Calculated properties

Q: What does HSE06 ΔSCF on r2SCAN geometries give for an O atom (neighbours Ga at 1.86 Å (which has 4 O), Zn at 1.96 Å (5 O), In at 2.22 Å (6 O), In at 2.30 Å (5 O); 1.55 Å from the defect) at an O vacancy (charge +2; the missing O was bonded to 3 In and 1 Zn; nearest metals In at 1.8 Å, Zn at 2.2 Å, In at 2.4 Å, In at 2.6 Å and Zn at 3.3 Å) in amorphous InGaZnO4 (cooled at 270 K/ps) (remark: not checked against measurements; a learned potential made the glass; includes a lasting rearrangement of the glass; without the cell's charged background, about 0.2 eV higher per unit of positive charge)?
A: The O 1s XPS binding energy shift vs. the mean over O atoms in the defect-free film is 0.90 eV.